Calculated properties

| formula | system | theory | remark | Arrhenius parameter Ea of molecular desorption at 250 °C [eV] | log10 of the rate coefficient for molecular desorption in s⁻¹ at 150 °C | log10 of the rate coefficient for molecular desorption in s⁻¹ at 250 °C | log10 of the rate coefficient for molecular desorption in s⁻¹ at 350 °C |
|---|---|---|---|---|---|---|---|
| a-SiO2 (4.1 OH/nm²) | tetrakis(dimethylamido)hafnium adsorbed on a full inhibitor layer of 2,2,6,6-tetramethyl-3,5-heptanedione (enol) (bound by Hthd + OH* → C11H19O2* + H2O; 1.4 per nm²), surface cell area 1.45 nm² | transition-state theory on optB88-vdW//r2SCAN+rVV10 | not checked against measurements; one patch of a glass that a learned potential made; the reference layer relaxed to a lower form; the slab has a lower form; with estimated vibrations | 1.05 | 6.6 | 9.0 | 10.6 |